First-principles data

## Au (space group #225), one nitrogen atom captured by a single vacancy, nearest neighbors of N: 3 Au
DFT-r2SCAN results
N Bader charge: -0.65 e
volume of the N atom's Bader basin: 11.6 Å³

## bare (0001)-oriented α-Al2O3 substrate, ordered monolayer of the carboxylic acid C8H8O2 (R-COOH → RCOO* + H*, R = benzyl, H* on a surface anion)
rev-vdW-DF2 results
remark: not checked against measurements; a small difference, which magnifies errors; at one density or more, includes a rearrangement of the surface
reaction energy per additional molecule as coverage goes from 3.41 to 5.11 nm⁻² (negative if favourable): -2.4 eV

## CH3OH adsorbed on Mo(110) precovered with 1.8 CH2CHCHCH2 per nm², 1.12 nm² cell
rev-vdW-DF2 results
remark: the layer has a lower arrangement that the search missed
closest O(ads)–Mo(surf) contact: 2.31 Å
intra-adsorbate C–H bond length: 1.10 Å
intra-adsorbate C–O bond length: 1.45 Å
intra-adsorbate O–H bond length: 0.99 Å

## AlH(CH3)2 on the Al-terminated (110) surface of Al3Ta precovered with 17.2 F/nm², in-plane cell area 1.4 nm²
optB88-vdW//rev-vdW-DF2 results
remark: the same calculation in rev-vdW-DF2 missed its lab check on clean surfaces; the surface itself rearranges; an adsorbed state may be short-lived; it may split as it lands; the layer has a lower arrangement that the search missed; may include a further rebuilding of the surface; the layer is metastable
adsorbate binding energy (negative = attractive): -0.43 eV

## gas-phase dissociation Mn(OH)(acac)⁻ → Mn(acac)⁻ + OH, acac: acetylacetonato
ωB97M-V//ωB97X-D3(BJ) results
remark: not checked against measurements; spin-contaminated
ΔE of dissociation at 0 K: 4.25 eV

## aqueous cleavage of the Si-N bond of the silicon oxynitride cluster model Si(OSiH3)2(NH2)-NHSiH3 by F⁻ with NH4⁺, explicit solvation by 3 extra waters, 1 molar etchant in preassociated form, associative channel
PBE0-D3(BJ)/SMD//B3LYP-D4 results
remark: this method missed its lab check
Gibbs free energy of the third intermediate (adduct) relative to the separated reactants at 25 °C: 32.6 kJ mol⁻¹
Gibbs free energy of the fourth transition state (H transfer) relative to the separated reactants at 25 °C: 34.2 kJ mol⁻¹
free energy of the adduct INT4 relative to the isolated reactants at 25 °C: 28.1 kJ mol⁻¹
G(TS5) − G(separated reactants) for H transfer at 25 °C: 25.6 kJ mol⁻¹
Gibbs free energy of the fifth intermediate (adduct) relative to the separated reactants at 25 °C: -0.1 kJ mol⁻¹
TS6 Gibbs energy vs. free reactants (Si-N bond rupture, 25 °C): 15.7 kJ mol⁻¹

## clean AlN(000-1)-2×2 with Al adatoms, reaction SiH2Cl2(g) → SiH2Cl* + Cl* (dissociative adsorption; SiH2Cl goes to the N rest atom and Cl to the Al adatom) at an adatom and the nearest rest atom (bare Al and bare N), 1.00 nm² cell
RPBE//r²SCAN+rVV10 results
remark: not checked against measurements
energy of adsorption before reaction, with negative values for bound states: -0.39 eV
energy change on going from the separated reactants to the product: -3.28 eV

## O-vacancy defect near the interface between Al2O3 and Al0.25Ga0.75N(0001), 2.9 Å into the amorphous Al2O3 from interface 2, the N face, (000-1), of Al0.25Ga0.75N against Al2O3, total charge +1, reaction: H in the O vacancy → the vacancy + H on a nearby anion
DFT-r2SCAN results
remark: one path at one site in one model; only H's modes are counted; not checked against measurements
zero-point energy contribution to the forward reaction barrier for hydrogen (¹H): -0.083 eV
forward-barrier shift from zero-point motion with deuterium: -0.059 eV
change in reverse barrier height due to zero-point energy, H case: -0.144 eV
zero-point energy correction to the reverse barrier for deuterium: -0.102 eV
ZPE correction to the reaction energy (H): 0.062 eV
change in reaction energy due to zero-point energy, deuterated: 0.044 eV

## monoclinic HfO2(001) on amorphous SiO2, Si atom (bonded to 3 O at 1.65 to 1.66 Å and 1 Si at 2.42 Å; 1.4 Å from the defect's centre; 5.2 Å into the amorphous SiO2 from the interface) at an O vacancy (charge 0; 6.2 Å into the amorphous SiO2 from the interface) in a stack
r²SCAN ΔSCF on HSE06 geometries results
remark: atoms' shifts narrowly missed their lab check; one small model of the interface; the frozen core made Si's shifts 12% too large in test molecules
Si 2p core-level shift (CLS) referenced to the same atom in the defect-free cell: -0.72 eV

## homogeneous gas-phase protolytic reaction between SiH2Br2 and H2 producing SiH3Br and HBr
r²SCAN-D4//ωB97X-D3(BJ) results
remark: the same calculation in ωB97M-V missed its lab check on activation energies
298 K activation enthalpy for the singlet channel measured from the separated-reactant asymptote: 191.3 kJ mol⁻¹

## rutile GeO2, substitutional Ga on the Ge site paired with a missing O atom, charge 0, spin 1/2, about Cs symmetry, nucleus: O with 3 Ge at 1.87 to 1.93 Å, 1.93 Å from the atom with the most spin, mean of 2 alike
PBEsol on HSE06 geometries results
remark: this charge is never the stable one
¹⁷O isotropic hyperfine coupling constant: -66.7 MHz
anisotropic ¹⁷O hyperfine coupling constant b (A∥ = a + 2b): -7.20 MHz
¹⁷O quadrupole coupling constant: 7.71 MHz
site spin magnetisation (Voronoi-cell integration): 0.055 electrons

## gas-phase ion-pair formation e⁻ + CrCp(CO)2(NO) → CrCp(CO)(NO)⁻ + CO⁺ + e⁻
r²SCAN-D4//ωB97X-D3(BJ) results
remark: not checked against measurements; the double hybrid and the other functionals disagree
thermochemical reaction threshold ΔE(0 K): 14.46 eV

## post-reaction complex of the ligand exchange RuOF4 + Al(CH3)2Cl → RuOClF3 + Al(CH3)2F in the gas phase, singlet spin state
PBE0-D3(BJ)//ωB97X-D3(BJ) results
remark: not checked against measurements
H_rel (298 K, separated reactants as zero): -152.0 kJ mol⁻¹

## A-La2O3, substitutional Sb on the La site, total magnetization (μB): 1 for q = -1, 0 for q = -2, metastable minimum for q = -2
HISS results
remark: one charge is never the lowest (negative U); such barriers missed their lab check, and real ones can be far lower
Eb,n (classical, CC diagram, q = -1 before capture): 0.01 eV
non-radiative electron-capture barrier by Marcus theory, starting from charge state -1: 0.01 eV

## alpha-GaN, substitutional Os on the Ga site, charge +2, spin 1/2, about Cs symmetry, nucleus: Os with 4 N at 1.88 to 1.96 Å, part of the defect and with the most spin
DFT-HSE06 results
remark: transition-metal guests' couplings missed their lab check; much of the isotropic part may be the PAW potential's error; the PAW potential made test molecules' isotropic parts too large; the orbital term is left out, and may be large; the isotropic part lacks core polarization; in a test radical the isotropic part was over 25% off the all-electron value
¹⁸⁹Os isotropic hyperfine coupling constant: -227 MHz

## pristine (010) facet of β-phase Ga2O3, surface Ga atom (bonded to 5 O; 1.7 Å below the adsorbate-free surface's top heavy atom) beside reacted SiCl4 (split into Cl2Si (on O) and 2 × Cl (on Ga)), at a coverage of 0.73/nm²
PBEsol ΔSCF on r²SCAN+rVV10 geometries results
remark: its lab check passed, but had no case like this; the surface is metastable, as it has a lower form; other products may be lower
Ga 2p3/2 BE shift from the substrate signal: 0.80 eV

## a-InZnO (In:Zn = 2:1), O atom (neighbours Zn at 1.88 Å (which has 4 O), Zn at 2.01 Å (5 O), In at 2.12 Å (6 O); 2.95 Å from the defect) at an O vacancy (charge +2; the missing O was bonded to 2 In and 1 Zn; nearest metals In at 2.1 Å, Zn at 2.4 Å, In at 3.0 Å, Zn at 3.0 Å and In at 3.2 Å), 1 eV broadening, energies calibrated against the measured ZnO peak
r²SCAN with half a core hole results
remark: not checked against measurements; a learned potential made the glass; includes a lasting rearrangement of the glass
cross section at the 1st of 4 maxima in the O K-edge NEXAFS spectrum: 1.07 Mb
absolute height of the 2nd of 4 peaks in the oxygen K-edge absorption spectrum: 0.82 Mb
maximum cross-section of the 3rd of 4 peaks in the O K-edge absorption spectrum: 0.65 Mb
O K-edge absorption cross section at the 4th of 4 peaks: 0.55 Mb

## m-HfO2, substitutional Ba on the Hf site paired with substitutional W on the Hf site, charge +1, spin 1/2, about C1 symmetry, nucleus: Ba with 8 O at 2.41 to 3.27 Å, part of the defect, 4.43 Å from the atom with the most spin
PBEsol on HSE06 geometries results
remark: a lower, rearranged state exists; the isotropic part lacks core polarization
isotropic ¹³⁷Ba hyperfine coupling a: 72.7 MHz
anisotropic ¹³⁷Ba hyperfine parameter b (A∥ = a + 2b): 32.0 MHz

## polar dissociation of an isolated AuCl(PF3) molecule to Au(PF3)⁺ and Cl⁻ by electron impact
CCSD(T)//ωB97X-D3(BJ) results
remark: not checked against measurements
thermochemical reaction threshold ΔE(0 K): 8.19 eV

## rhombohedral Bi2Se3, substitutional K on the Bi site, chemical potentials referenced to the elemental phases
rev-vdW-DF2 with HSE06 band edges results
remark: not checked against measurements
defect formation energy with EF halfway between the VBM and CBM: -0.36 eV
energetically most favorable charge state, Fermi level halfway between VBM and CBM: -2 e

## aqueous cleavage of the Si-C bond of SiF3-C≡CH (a cluster model of a low-k film, as made or after a plasma) by acid hydrolysis with H3O⁺, explicit solvation by 3 further H2O, 1 mol dm⁻³ etchant, by an associative mechanism
ωB97M-V/C-PCM//B3LYP-D4 results
remark: this method missed its lab check; the change with temperature is unreliable; probably too high, as the hydronium must stay beside the bond
log10 of the pseudo-first-order Eyring rate constant per bond in s⁻¹ at 80 °C and 1 mol/L etchant: -9.9
log10 of the pseudo-first-order Eyring rate constant per bond in s⁻¹ at 160 °C and 1 mol/L etchant: -7.6

## AlMo3 (space group #223), K diffusion via vacancies, on the Mo sublattice, in a pair with one Mo vacancy
DFT-r2SCAN results
m_K at the TS: 0 Bohr magnetons
V_rel (saddle point): 10.3 Å³
nearest potassium-molybdenum distance at the transition state: 2.50 Å
nearest potassium-aluminum distance at the transition state: 2.77 Å

## amorphous indium gallium zinc oxide (In:Ga:Zn = 2:1:2 in atomic ratio) with interstitial hydrogen, mean over 4 sites with 2 In around the hydroxyl's O, Fermi level at the conduction band minimum, against ½H2
DFT-HSE06 results
remark: a learned potential made the glass; not checked against measurements
ΔEf (charge +1): -1.22 eV

## Bi on Ta's site in amorphous Ru37Ta37N26, mean over sites
DFT-r2SCAN results
remark: a learned potential made the glass
net Bader charge of Bi: 0.19 e
QTAIM atomic volume of Bi: 22.6 Å³
atomic magnetic moment of Bi: 0 Bohr magnetons
dNN of Bi: 2.54 Å